Computed values

At the rev-vdW-DF2 level, an ordered monolayer of the carboxylic acid C12H22O2 (R-COOH → RCOO* + ½ H2, R = undec-10-enyl) on pristine Rh(111) (molecules packed at 4.02 per nm², 1 to a cell) (remark: this kind of calculation missed its lab check; such tilts were far too large) shows an angle between the chain axis and the surface normal of 45 °.
According to rev-vdW-DF2, an ordered monolayer of the phosphonic acid C11H25O4P (R-PO(OH)2 → RPO3H* + H*, R = 11-hydroxyundecyl, H* on a surface anion) on adsorbate-free GaN(10-10) (molecules packed at 3.04 per nm², 1 to a cell) (remark: this kind of calculation missed its lab check; such tilts were far too large; protons moved, so the layer isn't quite the equation's product) has an angle between the chain axis and the surface normal of 59 °.